Computed values

| Compound | System | Method | Remark | Result |
|---|---|---|---|---|
| amorphous In-Ga-Zn oxide (In:Ga:Zn = 1:3:6) | O atom (bonded to 4 Zn; 3.88 Å from the defect) at an O vacancy holding one H (charge -1; as H on metal; the missing O was bonded to 1 Ga and 2 Zn; nearest metals Ga at 1.8 Å, Zn at 1.9 Å, Zn at 2.5 Å, Ga at 2.9 Å and Zn at 3.4 Å) | HSE06 on r²SCAN geometries | such values missed their lab check; a learned potential made the glass; it may ionize in a larger cell; metals trap two of the electrons, and in HSE06 such forms are almost never as stable as charge +1 | C_Q (e²qQ/h) of ¹⁷O 2.41 MHz |
| amorphous indium gallium zinc oxide with an atomic ratio of In:Ga:Zn = 1:1:4 | O atom (bonded to 1 In, 1 Ga and 1 Zn; 3.18 Å from the defect) at an O vacancy (charge 0; the missing O was bonded to 4 Zn; nearest metals Zn at 1.6 Å, Zn at 1.7 Å, Zn at 1.8 Å, Zn at 1.8 Å and Ga at 3.5 Å) | LAK on r²SCAN geometries | such values missed their lab check; a learned potential made the glass | C_Q (e²qQ/h) of ¹⁷O 5.48 MHz |
| amorphous indium gallium zinc oxide with an atomic ratio of In:Ga:Zn = 5:1:6 | O atom (bonded to 2 In and 2 Ga; 2.78 Å from the defect) at interstitial H (charge -1; as H on metal; nearest metals Zn at 1.6 Å, In at 2.6 Å, Zn at 2.7 Å, Ga at 3.1 Å and Zn at 3.1 Å) | DFT-r2SCAN | such values missed their lab check; a learned potential made the glass; usually not the lowest form at this charge; includes a lasting rearrangement of the glass | C_Q (e²qQ/h) of ¹⁷O 3.47 MHz; electric-field-gradient (EFG) asymmetry η 0.51 |
| amorphous indium gallium zinc oxide with an atomic ratio of In:Ga:Zn = 3:1:1 | O atom (bonded to 2 In and 2 Ga at 1.89 to 2.31 Å), defect-free, quenched sample 8 | HSE06 on r²SCAN geometries | such values missed their lab check; a learned potential made the glass | C_Q (e²qQ/h) of ¹⁷O 1.75 MHz |
| amorphous indium gallium oxide with an atomic In:Ga ratio of 2:1 | O atom (bonded to 3 In and 1 Ga at 1.88 to 2.33 Å), defect-free, quenched sample 5 | DFT-r2SCAN | such values missed their lab check; a learned potential made the glass | C_Q (e²qQ/h) of ¹⁷O 2.18 MHz; electric-field-gradient (EFG) asymmetry η 0.40 |
| amorphous indium gallium zinc oxide with an atomic ratio of In:Ga:Zn = 10:1:1 | O atom (bonded to 4 In; 3.47 Å from the defect) at interstitial H (charge +1; as a hydroxyl; nearest metals In at 2.4 Å, In at 2.6 Å, In at 2.7 Å, In at 2.8 Å and In at 3.1 Å) | HSE06 on r²SCAN geometries | such values missed their lab check; a learned potential made the glass; the sign means little, as η is near 1 | C_Q (e²qQ/h) of ¹⁷O 1.45 MHz |
| amorphous indium zinc oxide with an atomic In:Zn ratio of 1:2 | O atom (bonded to 2 In and 1 Zn; 3.31 Å from the defect) at an O vacancy with one H 4.2 Å away (charge -1; as H on metal; the missing O was bonded to 2 In and 2 Zn; the metals nearest to the vacant site are In at 1.6 Å, Zn at 2.0 Å, Zn at 2.5 Å, In at 3.1 Å and Zn at 3.3 Å) | LAK on r²SCAN geometries | such values missed their lab check; a learned potential made the glass; it may ionize in a larger cell; metals trap two of the electrons, and in HSE06 such forms are almost never as stable as charge +1 | C_Q (e²qQ/h) of ¹⁷O -3.84 MHz |
| amorphous In-Zn oxide (In:Zn = 1:5) | O atom (bonded to 1 In and 2 Zn; 1.49 Å from the defect) at an O vacancy holding two H (charge +2; as one H on metal and a hydroxyl; the missing O was bonded to 2 In and 2 Zn; nearest metals Zn at 1.9 Å, Zn at 1.9 Å, In at 2.6 Å, In at 2.9 Å and Zn at 3.3 Å) | DFT-r2SCAN | such values missed their lab check; a learned potential made the glass | C_Q (e²qQ/h) of ¹⁷O 1.84 MHz; electric-field-gradient (EFG) asymmetry η 0.29 |
| amorphous Ga-Zn oxide (Ga:Zn = 2:1) | O atom (bonded to 3 Ga; 3.88 Å from the defect) at an O vacancy holding two H (charge +2; as one H on metal and a hydroxyl; the missing O was bonded to 2 Ga and 1 Zn; nearest metals Ga at 1.7 Å, Zn at 2.0 Å, Ga at 2.5 Å, Zn at 2.9 Å and Ga at 3.1 Å) | LAK on r²SCAN geometries | such values missed their lab check; a learned potential made the glass; includes a lasting rearrangement of the glass | C_Q (e²qQ/h) of ¹⁷O 4.10 MHz |
| amorphous In-Ga oxide (In:Ga = 1:2) | O atom (bonded to 2 In and 2 Ga; 2.89 Å from the defect) at interstitial H (charge +1; as a hydroxyl; nearest metals Ga at 2.3 Å, In at 2.4 Å, In at 2.6 Å, Ga at 2.7 Å and In at 2.9 Å) | DFT-r2SCAN | such values missed their lab check; a learned potential made the glass | C_Q (e²qQ/h) of ¹⁷O 2.20 MHz; electric-field-gradient (EFG) asymmetry η 0.80 |
| amorphous indium gallium zinc oxide with an atomic ratio of In:Ga:Zn = 3:2:1 | O atom (bonded to 2 In, 1 Ga and 1 Zn at 1.98 to 2.11 Å), defect-free, quenched sample 8 | DFT-r2SCAN | such values missed their lab check; a learned potential made the glass | C_Q (e²qQ/h) of ¹⁷O 4.28 MHz; electric-field-gradient (EFG) asymmetry η 0.27 |
| amorphous Ga2O3 | O atom (bonded to 3 Ga; 3.91 Å from the defect) at interstitial H (charge -1; as a hydroxyl; nearest metals Ga at 2.4 Å, Ga at 2.4 Å, Ga at 2.5 Å, Ga at 3.0 Å and Ga at 3.2 Å) | DFT-r2SCAN | such values missed their lab check; a learned potential made the glass; metals trap two of the electrons | C_Q (e²qQ/h) of ¹⁷O 5.34 MHz; electric-field-gradient (EFG) asymmetry η 0.47 |
| amorphous indium gallium oxide with an atomic In:Ga ratio of 3:1 | O atom (bonded to 3 In and 1 Ga at 1.97 to 2.32 Å), defect-free, quenched sample 6 | DFT-r2SCAN | such values missed their lab check; a learned potential made the glass | C_Q (e²qQ/h) of ¹⁷O 2.39 MHz; electric-field-gradient (EFG) asymmetry η 0.55 |
| amorphous indium gallium zinc oxide with an atomic ratio of In:Ga:Zn = 2:1:3 | O atom (bonded to 1 In and 2 Ga; 3.46 Å from the defect) at an O vacancy (charge +2; the missing O was bonded to 2 In and 1 Zn; nearest metals In at 2.3 Å, In at 2.5 Å, Zn at 2.8 Å, Ga at 2.9 Å and Ga at 3.0 Å) | DFT-r2SCAN | such values missed their lab check; a learned potential made the glass | C_Q (e²qQ/h) of ¹⁷O 4.76 MHz; electric-field-gradient (EFG) asymmetry η 0.07 |
| amorphous gallium zinc oxide with an atomic Ga:Zn ratio of 1:2 | O atom (neighbours Ga at 1.81 Å (which has 4 O), Zn at 1.93 Å (4 O), Ga at 2.21 Å (5 O); 2.85 Å from the defect) at interstitial H (charge -1; as H on metal; nearest metals Zn at 1.6 Å, Zn at 1.7 Å, Ga at 2.7 Å, Zn at 3.0 Å and Ga at 3.5 Å) | DFT-r2SCAN | such values missed their lab check; a learned potential made the glass; usually not the lowest form at this charge; includes a lasting rearrangement of the glass | C_Q (e²qQ/h) of ¹⁷O -5.25 MHz; electric-field-gradient (EFG) asymmetry η 0.78 |
| amorphous indium gallium zinc oxide with an atomic ratio of In:Ga:Zn = 1:2:1 | O atom (bonded to 1 In and 2 Ga at 1.81 to 2.30 Å), defect-free, quenched sample 6 | DFT-r2SCAN | such values missed their lab check; a learned potential made the glass | C_Q (e²qQ/h) of ¹⁷O 5.19 MHz; electric-field-gradient (EFG) asymmetry η 0.10 |